Computed values

Ni9 O10 (No. 2) | r2SCAN+U+rVV10 | mean atomic volume: 9.3 Å3/atom
In4SnSe8 (R3m) | r2SCAN+rVV10 | mean atomic volume: 26.9 Å3/atom